Simulation summary

Crystal & Symmetry & Theory & Bulk elastic modulus [GPa] & measured \\
\hline
cubic GaAs & - & PBE+D3(BJ) & 68 & bulk modulus 74.8 GPa (single crystal, 300 K, from single-crystal elastic constants) \\
chalcopyrite CdSnAs2 & I-42d & DFT (PBEsol) & 55 & - \\